1. PbGe2SSe2 (P-3m1): PBEsol elastic stiffness coefficient c33 102.1 GPa, elastic stiffness coefficient c44 61.78 GPa, ν_H 0.230, longitudinal sound speed in the polycrystalline material 4.209 km/s, isotropic aggregate V_S 2.493 km/s, Θ_D (elastic) 290.3 K